Calculated properties

[r²SCAN] YCoGa in No. 62, neutral Co vacancy, cobalt chemical potential at its upper limit: ΔEf = 0.57 eV
[r²SCAN] Ca4Al6O13 in I-43m, neutral Ca vacancy, Ca-rich: ΔEf = 10.40 eV
[r²SCAN] Hf3Ge2 in No. 127, neutral Ge vacancy, germanium chemical potential at its upper limit: ΔEf = 3.43 eV
[r2SCAN+U] NiScAlO4 in Imma, neutral Ni vacancy, Ni-rich: ΔEf = 4.51 eV
[r²SCAN] Cu3WO6 in Pa-3, neutral Cu vacancy, Cu-rich: ΔEf = 2.60 eV
[r2SCAN+rVV10] Sb4Se3S3 in Pmc21, neutral S vacancy, site 2b at 0.5 0.45 0.27, S-rich: ΔEf = 1.79 eV
[r²SCAN] Co3B in No. 62, neutral Co vacancy, Wyckoff 4c, x = 0.02, y = 0.25, z = 0.13, cobalt-rich: ΔEf = 1.49 eV
[r²SCAN] CuInSeS in No. 24, neutral Cu vacancy, copper chemical potential at its upper limit: ΔEf = 0.44 eV
[r²SCAN] YMg4Cu in No. 65, neutral Mg vacancy, 2a position, fractional coordinates 0, 0, 0, magnesium-rich environment: ΔEf = 0.95 eV
[r²SCAN] Ti5Te4 in No. 87, neutral Ti vacancy, 8h position, fractional coordinates 0.32, 0.39, 0, under titanium-rich conditions: ΔEf = 0.91 eV
[r2SCAN+rVV10] CuPt-ordered In0.5Ga0.5Sb in No. 160, neutral Sb vacancy, 3a position, fractional coordinates 0, 0, 0.62, antimony-rich environment: ΔEf = 2.08 eV
[r²SCAN] Li3TaO4 in No. 13, neutral Li vacancy, Wyckoff position 2e at (0, 0.11, 0.25), Li-rich limit: ΔEf = 5.23 eV